Computed values

formula; space group; functional; magnetic moment [μB per atom]
Ru2O3; R-3c; HSE06; 0.0
Hf2Te7; P21/m; r2SCAN+D4; 0.0